Simulation summary

At the DD-PBE0 on HSE06 geometries level, Y$_\text{La}$-Hf$_\text{La}$ in hexagonal La$_2$O$_3$ (P$\bar{3}$m1) (charge 0, spin 1/2, about C1 symmetry, nucleus: O with 1 Y at 2.23 Å and 3 La at 2.34 to 2.59 Å, part of the defect, 4.9 Å from the atom with the most spin) shows a ¹⁷O isotropic hyperfine coupling constant of -2.14 MHz, a uniaxial hyperfine constant b of the oxygen-17 nucleus (A∥ = a + 2b) of -0.16 MHz and a local spin population from Voronoi analysis of 0.003 electrons.

According to r2SCAN with HSE06 band edges, interstitial Ar in Al7BN8 (Cm) (an ordered alloy) (remark: the carriers may be the host's own; a lower state may be missing; the guest may have taken a host atom's site; an unsure finite-size correction; the host's gap may be too narrow) has a charge-state transition level (3+/2+) referenced to the VBM of 1.20 eV and a charge-state transition level (3+/2+) under the CBM of 3.89 eV.

According to transition-state theory on HSE06-D3(BJ)//r2SCAN+rVV10, the reaction Si2H5* → SiH2* + SiH3* (decomposition of an adsorbed fragment; the group's SiH3 moves to a surface Ge atom that is three or more bonds from its site, and its Si atom bonds to a surface Ge atom that is two bonds from its site) at the two atoms of one dimer (Ge-Si2H5 and Ge-H) on otherwise adsorbate-free Si(001)-(2×1) capped by one monolayer of Ge (2.36 nm² simulation cell) (remark: r2SCAN+rVV10 missed its lab check on barriers; a lower path may exist; a state with two lone dangling bonds may have a lower, spin-polarized form; the reference surface relaxed to a lower form) has a log10[k(400 °C)/s⁻¹] of -5.4, a log10[k(600 °C)/s⁻¹] of -1.3 and a log10[k(800 °C)/s⁻¹] of 1.3.

According to LAK with a full core hole on r2SCAN geometries, an O atom (neighbours Ga at 2.00 Å (which has 5 O), In at 2.09 Å (5 O), In at 2.13 Å (6 O)) in amorphous In-Ga oxide (In:Ga = 1:1) (defect-free, quenched sample 7, 1 eV broadening, energy scale calibrated to ZnO's measured peak) (remark: such values missed their lab check; a learned potential made the glass) has an E$_{onset}$ (O K-edge, σ = 0.25 Mb) of 531.58 eV, an O K-edge XAS centroid (528–548 eV) of 538.41 eV, a position of the 1st of 2 absorption peaks at the O K edge of 534.9 eV and an O K-edge absorption peak energy (2nd of 2 peaks) of 538.1 eV.

According to DD-RSH-CAM, Rh$_\text{Cd}$ in cubic ordered Mg$_{0.75}$Cd$_{0.25}$Te (P$\bar{4}$3m) (alloy with an ordered atomic arrangement) has a highest stable charge state of 1 e and a minimum stable charge state of -1 e.

According to r2SCAN meta-GGA, Co$_\text{Si}$ in hexagonal NbSi$_2$ (P6$_2$22) has a net Bader charge of cobalt of -0.18 e, a Co magnetic moment of 1.62 μ_B, a V$_{rel}$ of 0.9 Å^3, a minimum Co-Si distance of 2.50 angstrom and a minimum Co-Nb distance of 2.65 angstrom.

At the r2SCAN meta-GGA level, Mn at the Ta-terminated Cu(111)/B1-TaN(111) coincidence interface (minimum-energy site, areal solute density 1/0.72 nm⁻², commensurate 13:9 surface cells, θ = 13.9°, ε(TaN) = -2.3%, -2.3%) (remark: an idealized interface, with no sites tried inside the TaN; the partner has distorted) shows a d$_{min}$(Mn-Cu) at the Mn solute of 2.48 angstrom, a Bader charge of solute Mn of 0.70 e, a Hirshfeld-partitioned magnetic moment of solute Mn of 3.90 μ_B and a manganese solute atomic volume from Voronoi analysis of 12.2 Å^3.

According to DFT (PBEsol), magnesium diffusion in bulk face-centered cubic aluminum (remark: the same calculation in r2SCAN missed its lab check) has an activation energy for migration of the Mg–vacancy pair on Al sites of 0.58 eV.

At the PBEsol ΔSCF on r2SCAN+rVV10 geometries level, an S atom (in FeHS; bonded to H and Fe; accepting an H bond from O) of the adsorbed product of the step O-Fe(C5H5)* + H2S → O-Fe(SH)* + CpH (earlier: FeCp2 binds at O-H and loses Cp as CpH) on OH-terminated α-cristobalite SiO$_2$(101) bearing 4.9 single Si–OH groups per square nanometer (0.61 nm⁻² coverage) (remark: its lab check passed, but had no case like this; the product may have lower forms; less sure, as electrons probably drifted into a level that the hole pulls down) shows a S 2p3/2 BE (vs. E$_{vac}$ of the adsorbate-free surface, one-point calibration to experiment) of 168.18 eV.

At the r2SCAN meta-GGA level, a Ga atom (bonded to 4 O; 3.32 Å from the defect) at interstitial H (charge +1; as a hydroxyl; nearest metals Ga at 2.5 Å, Zn at 2.6 Å, Zn at 2.8 Å, In at 2.9 Å and In at 2.9 Å) in In-Ga-Zn oxide (amorphous, 2:3:1 metal atomic ratio) (remark: such values missed their lab check; a learned potential made the glass) shows a quadrupole interaction constant C_Q of the ⁷¹Ga nucleus of -1.4 MHz and an EFG tensor asymmetry of 0.84.

According to PBE0-D3(BJ)/SMD//B3LYP-D4 with 12 explicit outer waters, the aqueous half-reaction [TeOF2(OH)3]⁻ + 2 H⁺ + 2 e⁻ ⇌ [TeF2(OH)3]⁻ + H2O (remark: the method's mean absolute error on like measurements is 0.19 V) has a standard redox potential (vs. SHE) of 1.14 V.

At the LAK on r2SCAN geometries level, a Ga atom (with a share of the trapped electrons; neighbours O at 1.84, 1.87 and 1.98 Å; nearest metal Ga at 2.43 Å; 1.54 Å from the defect) at an O vacancy holding one H (charge -1; as H on metal; the missing O was bonded to 3 Ga; nearest metals Ga at 1.5 Å, Ga at 1.5 Å, Ga at 1.8 Å, Ga at 3.3 Å and Ga at 3.5 Å) in a-GaZnO (Ga:Zn = 5:1) (remark: such values missed their lab check; a learned potential made the glass; metals trap two of the electrons) shows a quadrupole interaction constant C_Q of the ⁷¹Ga nucleus of 21.2 MHz and an EFG tensor asymmetry of 0.79.

According to PBEsol ΔSCF on HSE06 geometries, an O atom (bonded to 2 Si at 1.58 to 1.69 Å with an angle of 145°; 2.2 Å from the defect's centre; 0.9 Å into the amorphous SiO2 from the interface at the C face (000-1) of 4H-SiC) at interstitial H (charge -1; 0.2 Å into the amorphous SiO2 from the interface at the C face (000-1) of 4H-SiC) in a stack of nitrogen-containing SiO$_2$ on the ±(0001) surfaces of 4H-SiC (remark: atoms' shifts narrowly missed their lab check; one small model of the interface; atoms move off their sites) has a core-level shift (CLS) of O 1s from its mean binding energy inside the pristine (defect-free) amorphous SiO$_2$ of -1.75 eV, an O 1s binding energy shift due to initial-state effects, relative to the line averaged over the interior of the amorphous SiO$_2$ before the defect is introduced of -1.18 eV and a screening contribution to the O 1s binding-energy shift with respect to the average inside the a-SiO$_2$ without the defect of -0.57 eV.

At the HSE06 hybrid DFT level, V$_\text{Sc}$-Al$_\text{Sc}$ in cubic Sc$_2$O$_3$ (Ia$\bar{3}$) (lowest formation energy configuration for each q) (remark: the supercell may bias an open shell's anisotropy; not checked against measurements) shows a change in defect formation energy at -1.5% volumetric strain under hydrostatic deformation, charge state 0 of -84 meV, a change in defect formation energy at +1.5% volumetric strain under hydrostatic deformation, charge state 0 of 62 meV, a strain-induced change in formation energy of the defect in charge state 0, most favourable orientation, (001) biaxial strain of -2% of -201 meV, a strain-induced change in formation energy of the defect in charge state 0, most favourable orientation, (001) biaxial strain of +2% of -11 meV, a formation energy at -1% strain under [110] uniaxial stress relative to the unstrained crystal, charge state 0, energetically most favourable orientation of -88 meV and a formation energy at +1% strain under [110] uniaxial stress relative to the unstrained crystal, charge state 0, energetically most favourable orientation of -30 meV.

According to r2SCAN meta-GGA, Bi on Ge's site next to C on Ge's site in diamond-cubic Ge (Fd-3m) (at the measured lattice, charge -1) has an atoms-in-molecules (AIM) charge of one germanium atom 2.5 Å from the defect's center of 0.39 e, an avg. Bader charge (2 Ge sites, 2.6 Å from defect center) of 0.41 e, an atoms-in-molecules (AIM) charge of one germanium atom 3.5 Å from the defect's center of -0.07 e, an avg. Bader charge (2 Ge sites, 3.6 Å from defect center) of -0.08 e, an avg. Bader charge (5 Ge sites, 3.9 Å from defect center) of -0.02 e and an atoms-in-molecules (AIM) charge of one germanium atom 4.6 Å from the defect's center of -0.01 e.

At the r2SCAN meta-GGA level, an additional Ag atom in organosilicate glass (SiCOH) containing one CH3 group for every three Si (E$_F$ at midgap) (remark: not checked against measurements; the glass is a bond-switching model) shows a preferred charge state of 1 e.

At the HSE06 on r2SCAN geometries level, an In atom (bonded to 5 O; 3.40 Å from the defect) at interstitial H (charge +1; as a hydroxyl; nearest metals Zn at 2.3 Å, Ga at 2.5 Å, Ga at 2.6 Å, Zn at 2.7 Å and Ga at 3.1 Å) in amorphous In-Ga-Zn oxide (In:Ga:Zn = 1:3:6) (remark: such values missed their lab check, which had only other elements; a learned potential made the glass) shows a C_Q(¹¹⁵In) of 168 MHz.

At the DD-r2SCAN level, Au on Si's site next to interstitial Cr in diamond cubic Si (Fd-3m) (net spin 3 μB at charge 0 and 4 μB at charge -1) (remark: such values missed their lab check) shows a ΔE$_{rel}$ at q = 0, initial geometry q = -1 of 0.10 eV, a Huang-Rhys parameter for charge state 0, from the relaxed geometry of charge state -1 of 5.9, a ħΩ (charge 0, 0/-1 configuration coordinate) of 16 meV, a ΔE$_{rel}$ at q = -1, initial geometry q = 0 of 0.09 eV, a Huang-Rhys parameter for charge state -1, from the relaxed geometry of charge state 0 of 5.6 and a ħΩ (charge -1, 0/-1 configuration coordinate) of 15 meV.

At the HSE06-D3(BJ)//r2SCAN+rVV10 level, the etch reaction MgCl2(s) + Htfac(g) → MgCl(tfac)(g) + HCl(g) (tfac = trifluoroacetylacetonate) of MgCl$_2$ bulk phase (R-3m) (remark: only r2SCAN+rVV10 has a lab check's verdict) shows an overall reaction energy per atom removed of 2.15 eV.

According to HSE06 on r2SCAN geometries, AlP:Si (F-43m, N_Si = 7.6×10²⁰ cm⁻³, 3.12% of P sites) (regular array of uncharged dopant atoms, r2SCAN-optimized cell of the undoped host, site point group -43m, spin-orbit effects omitted) (remark: not checked against measurements; another form is close in energy, and other methods may prefer it; its carriers are neither clearly free nor bound) has a CBM shift upon doping, with host-core alignment of 0.027 eV, a band-unfolding weight of the CBM state of 100 % and a Si character at the bottom of the conduction band of 1.0 %.

According to RPBE on rescaled r2SCAN geometries, the Mo-O pair (Mo on Ru's site and interstitial O) in Ru (P63/mmc) (96-site supercell) (remark: not checked against measurements; only an order of magnitude, with no vibrational entropy) has a log₁₀ K$_{eq}$ for the pairing reaction X + Y ⇌ XY at 100 °C (dilute limit, concentrations normalized per host atom) of 6.8 and a log₁₀ K$_{eq}$ for the pairing reaction X + Y ⇌ XY at 400 °C (dilute limit, concentrations normalized per host atom) of 4.0.

According to LAK on r2SCAN geometries, an In atom (bonded to 6 O at 2.09 to 2.38 Å) in a-InZnO (In:Zn = 5:1) (pristine structure from quench run 6) (remark: such values missed their lab check, which had only other elements; a learned potential made the glass) has a C_Q(¹¹⁵In) of 289 MHz.

At the ωB97M-V//r2SCAN+rVV10 level, WCl$_5$ adsorbed on the fluorinated wurtzite ZnO(10$\bar{1}$0) surface with a surface F density of 11.9 nm⁻² (coverage 0.75 per nm², reacted: split into WOCl4 (with O from the surface, on Zn) and Cl (on Zn), 1 W-Cl bond opened) (remark: not checked against measurements; the surface is metastable, as it has a lower form; other products may be lower) shows a reactive adsorption energy from the gas (negative if exothermic) of -2.53 eV.

According to r2SCAN+rVV10, a capacitor stack at 0 V (film: wurtzite Al$_{0.67}$Sc$_{0.33}$N (0001), both electrodes: Ru (0001)) (8 cation planes thick, ordered alloy with zigzag chains of the rarer cation, hcp Ru strained to fit the film, abrupt single-domain model, with 2/3 N added for each outermost cation at its top interface, polarized toward the top interface) (remark: not checked against measurements) has a change in conduction band offset at the top electrode relative to the stoichiometric interface of 0.36 eV.

At the ωB97M-V/SMD//B3LYP-D4 level, the cleavage of the Si–Cl bond in Si(SiH$_3$)$_3$–Cl (a cluster model of halogen-etched silicon) by HF in aqueous solution (1 extra explicit H2O, 1 M etchant, associative mechanism) (remark: this method missed its lab check; the change with temperature is unreliable) shows a Gibbs free energy barrier at 80 °C (largest rise from the reactants or any preceding minimum) of 50.6 kJ/mol and a log10 of the reaction rate per bond in 1/s from the Eyring equation at 80 °C with 1 M etchant of 5.4.

According to HSE06 hybrid DFT, Ca on Ga's site next to N on O's site in beta-Ga2O3 (C2/m) (in its lowest form at each charge) (remark: not checked against measurements) has a relaxation volume (charge state +3, electron reservoir at the VBM) of 20.4 Å^3 and a relaxation volume of the defect with charge +3, electron chemical potential at the CBM of 42.6 Å^3.

At the ωB97M-V//ωB97X-D3(BJ) level, gaseous Re(SiH3)Cl4 shows a ground-state spin multiplicity of 3.

At the HSE06 hybrid DFT level, an O vacancy with Mg in place of Hf beside it near the interface of monoclinic HfO2(001) on amorphous SiO2 (0.2 Å into the monoclinic HfO2 from interface 1) (remark: one site in one model) shows a M$_{tot}$ (spin) for charge state -2 of 0.00 μ_B.

At the r2SCAN meta-GGA level, F$_\text{i}$ in cubic GaAs (net charge +1 e) (remark: its structure depends on the supercell's size) shows a shortest F–As interatomic distance of 1.88 angstrom, a shortest F–Ga interatomic distance of 1.96 angstrom, a d(F–As) for the 2nd closest As atom of 2.99 angstrom, a d(F–Ga) for the 2nd closest Ga atom of 3.11 angstrom and a 3rd shortest F–Ga interatomic distance of 3.14 angstrom.

According to HISS, a near-interface V_As in a pseudomorphic In$_{0.5}$Al$_{0.5}$As/In$_{0.5}$Ga$_{0.5}$As(001) heterostructure (In$_{0.5}$Ga$_{0.5}$As side of interface 2, d = 9.5 Å, NN = 2 Ga + 2 In) (remark: one site in one model; one charge is only metastable; the same calculation in HSE06 missed its lab check) has an ε(+3/+1) − E$_{VBM}$, In$_{0.5}$Ga$_{0.5}$As of -0.11 eV, an ε(+2/+1) − E$_{VBM}$, In$_{0.5}$Ga$_{0.5}$As of -0.40 eV and an ε(+1/0) − E$_{VBM}$, In$_{0.5}$Ga$_{0.5}$As of 0.99 eV.

At the r2SCAN+rVV10 level, m-phase HfO$_2$ (P21/c) containing scandium at 3.12% and vanadium at 3.12% of all cations (relaxed lattice parameters and positions (zero stress), one Hf$_{30}$ScVO$_{64}$ SQS, no configurational averaging) shows an average Bader charge of Sc of 2.13 e, an average Bader charge of Hf of 2.72 e, an average Bader charge of V of 2.34 e and an average Bader charge of O of -1.35 e.

At the r2SCAN molecular dynamics level, the recoil ejection of O from the surface of unterminated rutile TiO$_2$(110) (1.15 nm² slab at 0 K, O launched at 11.02 eV along the outward normal from 1.11 Å below the top atom, 3 bonds to substrate Ti, single run) shows a perpendicular kinetic energy E$_⊥$ of O at 4.73 fs of 10.24 eV, a perpendicular kinetic energy E$_⊥$ of O at 9.81 fs of 7.85 eV, a perpendicular kinetic energy E$_⊥$ of O at 14.77 fs of 5.31 eV, a perpendicular kinetic energy E$_⊥$ of O at 22.36 fs of 2.88 eV, a perpendicular kinetic energy E$_⊥$ of O at 31.95 fs of 1.81 eV and a perpendicular kinetic energy E$_⊥$ of O at 43.61 fs of 1.13 eV.